a free-standing (100) film of 6 cation layers cut from polar orthorhombic (Pca21) Hf0.5Zr0.5O2, polar axis c, Hf and Zr in alternate planes, with 2 NH3 taken up on each face per 26 Å² cell by HSE06 on r2SCAN+rVV10 geometries (remark: not checked against measurements; sensitive to the arrangement of H) => vacuum level difference between the polar faces (positive minus negative) -0.31 eV
H interstitial in amorphous In-Ge-O (In:Ge = 5:1), Fermi energy at EC, chemical potential set by ½H2 by DD-PBE0 (remark: a learned potential made the glass; not checked against measurements) => sample-to-sample standard deviation of E_form at the most favourable site, charge state +1 0.27 eV, SD over samples of E_f at the most stable site (q = -1, hydride only at q = -1) 0.18 eV
Bi on W's site in amorphous Ta40W35Si25, mean over sites by PBEsol on r2SCAN geometries (remark: not checked against measurements; a learned potential made the glass; some hops differ from the host atom's; only 1 site gave a value; sites were chosen for an easy hop of the host's atom) => binding energy with an adjacent tungsten vacancy, positive when binding is favorable 0.31 eV, ΔEa vs W self-diffusion, vacancy hop (barrier difference − binding) -2.84 eV
single-layer MoS2 with one upper-sublayer S vacancy per 16 upper-sublayer S atoms, etch step ClF3(g) → ClF2 (near the surface, with no covalent bond to it) + F (on 3 Mo), where the ClF2 is held as an anion (ClF3 breaking its Cl-F bond), lateral cell size: 1.40 nm² by rev-vdW-DF2//r2SCAN+rVV10 (remark: not checked against measurements) => adsorption energy E_ads before reaction (negative = exothermic) -0.46 eV, energy of the product state with respect to the non-interacting reactants -3.94 eV
near-interface V_O–F defect in the Al2O3/Al0.25Ga0.75N(0001) stack, interface 2, Al0.25Ga0.75N (000-1) (N face)/amorphous Al2O3, d = 1.1 Å into the Al2O3 by r2SCAN meta-GGA (remark: one site in one model; the defect moves or rebonds away from this site; not checked against measurements) => F binding energy (positive if bound) relative to interstitial F 5.2 Å into amorphous Al2O3, Fermi level at mid-gap of Al0.25Ga0.75N 2.73 eV, E_bind(F) referenced to F interstitial 5.2 Å deep in a-Al2O3, EF = EC of Al0.25Ga0.75N, positive for binding -0.16 eV
Cu (Fm-3m, #225), cleavage fracture on a (100) plane decorated with Li_Cu substitutional defects, 1 Li per 4 primitive in-plane unit cells (planar density 3.92 × 10¹⁴ cm⁻²), electrically neutral cell, fracture plane between layers initially 1.79 Å apart by r2SCAN meta-GGA (remark: not checked against measurements) => relaxed W_sep (total for the two surfaces) 3.08 J/m2
post-reaction complex for the gas-phase silyl transfer Ta(CH3O)5 + Si2H6 → Ta(CH3O)4(SiH3) + SiH3OCH3, 2S+1 = 1 by PBE0-D3(BJ)//ωB97X-D3(BJ) (remark: not checked against measurements) => H_rel (298 K, separated reactants as zero) -0.3 kJ/mol
wurtzite Al0.75Y0.25N(0001) sandwiched between short-circuited Zr-terminated ZrB2(0001) electrodes, 8 cation layers, cation-ordered alloy with the minority species in zigzag chains, AlB2-structured ZrB2 strained into lattice match with the film, sharp-interface monodomain model by PBEsol on r2SCAN+rVV10 geometries (remark: the same calculation in r2SCAN+rVV10 missed its lab check; the electrode is strained by up to 5.6%; carriers spilled into the film in r2SCAN+rVV10, so barriers and fields reflect a pinned band edge, not the interface; includes any change in the interface's bonding) => change in the interfacial barrier EC − EF on ferroelectric switching (P away from minus toward the electrode) -1.93 eV
N on O's site near the interface of SiO2 on the polar faces of GaN, 2.6 Å into the amorphous SiO2 from interface 2, the N face, (000-1), of GaN against SiO2, at a site bonded to 2 Si, Fermi level at the VBM of GaN, against N2 molecules and O2 molecules by HISS (remark: one site in one model; includes a wider rearrangement of the stack; not converged with the cell's size; not checked against measurements) => formation energy of the defect with charge q = +2 2.63 eV
BeTe (F-43m, #216), (111)[-1-12] shear loading, all other σij = 0 by r2SCAN meta-GGA => bond distance r_Be–Te (bond with the largest elongation, shear strain 0%) 2.452 angstrom, bond distance r_Be–Te (bond with the largest elongation, shear strain 1.4%) 2.452 angstrom, bond distance r_Be–Te (bond with the largest elongation, shear strain 3.5%) 2.454 angstrom, bond distance r_Be–Te (bond with the largest elongation, shear strain 7%) 2.459 angstrom, bond distance r_Be–Te (bond with the largest elongation, shear strain 10.5%) 2.470 angstrom, bond distance r_Be–Te (bond with the largest elongation, shear strain 14%) 2.484 angstrom
bare p(2x2) Ge(100) slab with buckled Ge–Ge dimers, band of the skeletal bend at Ge bonded to three Ge and N (mixed with the motion of the slab's own bonds; torsion of CH3 bonded to N; one mode per cell) at the reacting site after the step SiMe3(NMe2) → SiMe3* + NMe2*, slab model with a cell area of 1.3 nm² by DFT (PBEsol) (remark: the product may have lower forms) => wave number (harmonic) 285 1/cm
a 3-atom Ta cluster on monolayer MoSe2, lowest form found, unreacted with the surface by r2SCAN+rVV10 (remark: this method missed its lab check; rests on an intact structure that is metastable against reacting with the surface) => energy per atom to break the cluster up completely into isolated adatoms on the surface 2.07 eV, excess energy per atom relative to the bulk metal 3.73 eV, binding energy per atom relative to free atoms (positive = bound) 4.58 eV